| Crystal | Case | Functional | Remark | Bond length Si-Cl [Å] | Bond length Si-Si [Å] | Height above the adsorbate-free surface's top heavy atom [Å] |
|---|---|---|---|---|---|---|
| NH2/NH-terminated β-Si3N4(0001) with 6.0 NH2 nm⁻² and 6.0 NH nm⁻² | Si atom (in Cl4H3N2Si2; bonded to 3 Cl and Si) of the adsorbed product of the step N-Si(SiCl3)Cl2* + N2H4 → N-Si(SiCl3)Cl(NHNH2)* + HCl (earlier: Si2Cl6 binds at N-H and loses Cl as HCl; SiCl3 = trichlorosilyl), coverage 0.67 per nm² | r2SCAN+rVV10 | the product may have lower forms | 2.06 | 2.35 | 3.0 |